the reaction cyclo[CH(O)CHCHCHCHCH]* + O* → cyclo[CCH(O)CHCHCHCH]* + OH* on Ru(10-11); harmonic transition-state theory on r²SCAN+rVV10//rev-vdW-DF2 (remark: the same calculation in rev-vdW-DF2 missed its lab check on barriers); log10 of the forward rate constant in s⁻¹ at 200 °C, per site at unit coverages: -3.7; log10 of the forward rate constant in s⁻¹ at 300 °C, per site at unit coverages: -0.8; log10 of the forward rate constant in s⁻¹ at 400 °C, per site at unit coverages: 1.3; base-10 logarithm of the per-site reverse rate constant in s⁻¹ at 300 °C and unit coverages: 4.6
the reaction Al(CH3)3* + RhCl(PF3)2* → Al(CH3)3Cl* + Rh(PF3)2* on Al/Rh-terminated RhAl(110); harmonic transition-state theory on rev-vdW-DF2 (remark: this method missed its lab check on barriers; only an estimate, as no saddle converged); log10 of the forward rate constant in s⁻¹ at 200 °C, per site at unit coverages: 9.7; log10 of the forward rate constant in s⁻¹ at 300 °C, per site at unit coverages: 10.0; log10 of the forward rate constant in s⁻¹ at 400 °C, per site at unit coverages: 10.2
Rh(CH2CHCHCH)(ads) → Rh(ads) + CH2CHCHCH(ads) on Rh(111); harmonic transition-state theory on RPBE//rev-vdW-DF2; log10 of the forward rate constant in s⁻¹ at 200 °C: 6.8; log10 of the forward rate constant in s⁻¹ at 300 °C: 7.9; log10 of the forward rate constant in s⁻¹ at 400 °C: 8.6; base-10 logarithm of the per-site reverse rate constant in s⁻¹ at 300 °C and unit coverages: 9.7
AlH(CH3)2* → AlH(CH3)* + CH3* on Al-terminated RuAl(100); harmonic transition-state theory on rev-vdW-DF2 (remark: this method missed its lab check on barriers; the saddle has no imaginary mode on a rigid slab); log10 of the forward rate constant in s⁻¹ at 200 °C: 5.5; log10 of the forward rate constant in s⁻¹ at 300 °C: 6.7; log10 of the forward rate constant in s⁻¹ at 400 °C: 7.5; base-10 logarithm of the per-site reverse rate constant in s⁻¹ at 300 °C and unit coverages: 9.8; log₁₀ of the surface reaction probability per collision from the gas phase at 300 °C: 0.0
the reaction SiH2CH2CHCH2* → SiHCH2CHCH2* + H* on Si-terminated PtSi(011) (axes b < a < c); harmonic transition-state theory on r²SCAN+rVV10//rev-vdW-DF2 (remark: the same calculation in rev-vdW-DF2 missed its lab check on barriers); log10 of the forward rate constant in s⁻¹ at 200 °C: 11.0; log10 of the forward rate constant in s⁻¹ at 300 °C: 11.3; log10 of the forward rate constant in s⁻¹ at 400 °C: 11.5; base-10 logarithm of the per-site reverse rate constant in s⁻¹ at 300 °C and unit coverages: 5.6
reaction Mo(CH2CHCH)Cp(CO)2* → MoCp(CO)2* + CH2CHCH* on Mo(110); harmonic transition-state theory on r²SCAN+rVV10//rev-vdW-DF2 (remark: the same calculation in rev-vdW-DF2 missed its lab check on barriers); log10 of the forward rate constant in s⁻¹ at 200 °C: 9.2; log10 of the forward rate constant in s⁻¹ at 300 °C: 10.0; log10 of the forward rate constant in s⁻¹ at 400 °C: 10.5; base-10 logarithm of the per-site reverse rate constant in s⁻¹ at 300 °C and unit coverages: 3.2
the reaction Co(cyclo[C(CHCH3)CHCHCHCH])(EtCp)* → Co(EtCp)* + cyclo[C(CHCH3)CHCHCHCH]* on Co(0001); harmonic transition-state theory on r²SCAN+rVV10//rev-vdW-DF2 (remark: the same calculation in rev-vdW-DF2 missed its lab check on barriers; its magnetic state may differ from rev-vdW-DF2's); log10 of the forward rate constant in s⁻¹ at 200 °C: 4.4; log10 of the forward rate constant in s⁻¹ at 300 °C: 6.0; log10 of the forward rate constant in s⁻¹ at 400 °C: 7.1; base-10 logarithm of the per-site reverse rate constant in s⁻¹ at 300 °C and unit coverages: 1.7
decomposition SiHCl2* → SiCl2* + H* over Ni-terminated δ-Ni2Si(100), indexed with b < a < c; harmonic transition-state theory on optB88-vdW//rev-vdW-DF2 (remark: the same calculation in rev-vdW-DF2 missed its lab check on barriers); log10 of the forward rate constant in s⁻¹ at 200 °C: 10.9; log10 of the forward rate constant in s⁻¹ at 300 °C: 11.3; log10 of the forward rate constant in s⁻¹ at 400 °C: 11.7; base-10 logarithm of the per-site reverse rate constant in s⁻¹ at 300 °C and unit coverages: 12.5
transfer of one H atom from adsorbed Cp to the Si-terminated NbSi2(10-12) surface to leave adsorbed cyclo[CCHCHCHCH]; harmonic transition-state theory on RPBE//rev-vdW-DF2; log10 of the forward rate constant in s⁻¹ at 200 °C: 5.7; log10 of the forward rate constant in s⁻¹ at 300 °C: 7.1; log10 of the forward rate constant in s⁻¹ at 400 °C: 8.1
decomposition of adsorbed SiH2F2 to adsorbed SiHF2 and adsorbed H on the silicon-terminated (10-11) face of hexagonal MoSi2; harmonic transition-state theory on RPBE//rev-vdW-DF2 (remark: the saddle is mainly another motion than the bond's breaking); log10 of the forward rate constant in s⁻¹ at 200 °C: 6.9; log10 of the forward rate constant in s⁻¹ at 300 °C: 7.7; log10 of the forward rate constant in s⁻¹ at 400 °C: 8.3; log₁₀ of the surface reaction probability per collision from the gas phase at 300 °C: -8.3
reaction Al(Me-amd)(C2H5)2* → Al(C2H5)2* + Me-amd* on Al-terminated θ-CuAl2(001), Me-amd: N,N'-dimethylacetamidinate; harmonic transition-state theory on RPBE//rev-vdW-DF2 (remark: a lower path, on which other bonds change too, may exist; DFT didn't follow the whole path); log10 of the forward rate constant in s⁻¹ at 200 °C: 0.6; log10 of the forward rate constant in s⁻¹ at 300 °C: 2.9; log10 of the forward rate constant in s⁻¹ at 400 °C: 4.5; base-10 logarithm of the per-site reverse rate constant in s⁻¹ at 300 °C and unit coverages: -0.9; log₁₀ of the surface reaction probability per collision from the gas phase at 300 °C: -20.2
dissociation of adsorbed N2O into adsorbed N2 and O on Cu(111); harmonic transition-state theory on r²SCAN+rVV10//rev-vdW-DF2 (remark: the same calculation in rev-vdW-DF2 missed its lab check on barriers; the saddle is mainly another motion than the bond's breaking); log10 of the forward rate constant in s⁻¹ at 200 °C: 9.8; log10 of the forward rate constant in s⁻¹ at 300 °C: 10.0; log10 of the forward rate constant in s⁻¹ at 400 °C: 10.1; base-10 logarithm of the per-site reverse rate constant in s⁻¹ at 300 °C and unit coverages: -11.1; log₁₀ of the surface reaction probability per collision from the gas phase at 300 °C: -2.3
reaction SiH2I2* → SiH2I* + I* on Si-terminated ZrSi2(021) (axes c < a < b); harmonic transition-state theory on rev-vdW-DF2 (remark: this method missed its lab check on barriers); log10 of the forward rate constant in s⁻¹ at 200 °C: 12.1; log10 of the forward rate constant in s⁻¹ at 300 °C: 12.1; log10 of the forward rate constant in s⁻¹ at 400 °C: 12.0; base-10 logarithm of the per-site reverse rate constant in s⁻¹ at 300 °C and unit coverages: -3.1; log₁₀ of the surface reaction probability per collision from the gas phase at 300 °C: 0.0
SiHF2* → SiF2* + H* on Ni/Si-terminated NiSi(111); harmonic transition-state theory on RPBE//rev-vdW-DF2; log10 of the forward rate constant in s⁻¹ at 200 °C: 8.2; log10 of the forward rate constant in s⁻¹ at 300 °C: 8.9; log10 of the forward rate constant in s⁻¹ at 400 °C: 9.4; base-10 logarithm of the per-site reverse rate constant in s⁻¹ at 300 °C and unit coverages: 5.1
reaction TaBr* → Ta* + Br* on N-terminated ε-TaN(10-11); harmonic transition-state theory on optB88-vdW//rev-vdW-DF2 (remark: the same calculation in rev-vdW-DF2 missed its lab check on barriers); log10 of the forward rate constant in s⁻¹ at 200 °C: 6.6; log10 of the forward rate constant in s⁻¹ at 300 °C: 7.7; log10 of the forward rate constant in s⁻¹ at 400 °C: 8.4; base-10 logarithm of the per-site reverse rate constant in s⁻¹ at 300 °C and unit coverages: 11.1
CH2CH* ⟶ C2H2* + H* at the Si-terminated (011) facet of IrSi (lattice constants b < a < c); harmonic transition-state theory on optB88-vdW//rev-vdW-DF2 (remark: the same calculation in rev-vdW-DF2 missed its lab check on barriers); log10 of the forward rate constant in s⁻¹ at 200 °C: 1.7; log10 of the forward rate constant in s⁻¹ at 300 °C: 3.7; log10 of the forward rate constant in s⁻¹ at 400 °C: 5.1; base-10 logarithm of the per-site reverse rate constant in s⁻¹ at 300 °C and unit coverages: 4.8
MoCl(ads) + H(ads) → Mo(ads) + HCl(ads) on Si-terminated Mo5Si3(110); harmonic transition-state theory on RPBE//rev-vdW-DF2 (remark: the saddle is mainly another motion than the bond's breaking); log10 of the forward rate constant in s⁻¹ at 200 °C, per site at unit coverages: -11.3; log10 of the forward rate constant in s⁻¹ at 300 °C, per site at unit coverages: -6.8; log10 of the forward rate constant in s⁻¹ at 400 °C, per site at unit coverages: -3.7; base-10 logarithm of the per-site reverse rate constant in s⁻¹ at 300 °C and unit coverages: 12.9
dissociation of adsorbed H2O into adsorbed OH and H on Ir(111); harmonic transition-state theory on RPBE//rev-vdW-DF2; log10 of the forward rate constant in s⁻¹ at 200 °C: 4.4; log10 of the forward rate constant in s⁻¹ at 300 °C: 5.7; log10 of the forward rate constant in s⁻¹ at 400 °C: 6.6; base-10 logarithm of the per-site reverse rate constant in s⁻¹ at 300 °C and unit coverages: 9.3; log₁₀ of the surface reaction probability per collision from the gas phase at 300 °C: -9.1
reaction Al(N(CH3)2)3* + Ti(N(CH3)2)2Cl2* → Al(N(CH3)2)3Cl* + Ti(N(CH3)2)2Cl* on Al-terminated γ-TiAl(110); harmonic transition-state theory on r²SCAN+rVV10//rev-vdW-DF2 (remark: the same calculation in rev-vdW-DF2 missed its lab check on barriers; the slab's lower magnetic state isn't used); log10 of the forward rate constant in s⁻¹ at 200 °C, per site at unit coverages: -5.2; log10 of the forward rate constant in s⁻¹ at 300 °C, per site at unit coverages: -2.0; log10 of the forward rate constant in s⁻¹ at 400 °C, per site at unit coverages: 0.3; base-10 logarithm of the per-site reverse rate constant in s⁻¹ at 300 °C and unit coverages: -1.1
MoO(NH2)Cl2* decomposition to MoO(NH2)Cl* + Cl* over Mo/N-terminated β-Mo2N(001); harmonic transition-state theory on RPBE//rev-vdW-DF2 (remark: the program warned about an electronic state); log10 of the forward rate constant in s⁻¹ at 200 °C: 7.4; log10 of the forward rate constant in s⁻¹ at 300 °C: 8.4; log10 of the forward rate constant in s⁻¹ at 400 °C: 9.1; base-10 logarithm of the per-site reverse rate constant in s⁻¹ at 300 °C and unit coverages: 10.2
SiCl2I* → SiClI* + Cl* on Ru/Si-terminated RuSi(110) with the CsCl structure; harmonic transition-state theory on rev-vdW-DF2 (remark: this method missed its lab check on barriers; the saddle has no imaginary mode on a rigid slab); log10 of the forward rate constant in s⁻¹ at 200 °C: 4.7; log10 of the forward rate constant in s⁻¹ at 300 °C: 6.2; log10 of the forward rate constant in s⁻¹ at 400 °C: 7.2; base-10 logarithm of the per-site reverse rate constant in s⁻¹ at 300 °C and unit coverages: 11.2
elementary step *COOH → *CO2 + *H over Sc/Si-terminated ScSi(010) (lattice parameters ordered c < a < b); harmonic transition-state theory on optB88-vdW//rev-vdW-DF2 (remark: the same calculation in rev-vdW-DF2 missed its lab check on barriers; the program warned about an electronic state); log10 of the forward rate constant in s⁻¹ at 200 °C: 4.5; log10 of the forward rate constant in s⁻¹ at 300 °C: 5.9; log10 of the forward rate constant in s⁻¹ at 400 °C: 6.9; base-10 logarithm of the per-site reverse rate constant in s⁻¹ at 300 °C and unit coverages: -6.4
reaction IrCp(CO)2* → IrCp(CO)* + CO* on Al/Ir-terminated IrAl(110); harmonic transition-state theory on optB88-vdW//rev-vdW-DF2 (remark: the same calculation in rev-vdW-DF2 missed its lab check on barriers); log10 of the forward rate constant in s⁻¹ at 200 °C: 10.3; log10 of the forward rate constant in s⁻¹ at 300 °C: 10.7; log10 of the forward rate constant in s⁻¹ at 400 °C: 11.0; base-10 logarithm of the per-site reverse rate constant in s⁻¹ at 300 °C and unit coverages: 4.1; log₁₀ of the surface reaction probability per collision from the gas phase at 300 °C: 0.0
SiCl2I* → SiClI* + Cl* on the Si-terminated C54-TiSi2(111) surface; harmonic transition-state theory on RPBE//rev-vdW-DF2; log10 of the forward rate constant in s⁻¹ at 200 °C: 10.4; log10 of the forward rate constant in s⁻¹ at 300 °C: 10.8; log10 of the forward rate constant in s⁻¹ at 400 °C: 11.1; base-10 logarithm of the per-site reverse rate constant in s⁻¹ at 300 °C and unit coverages: 11.5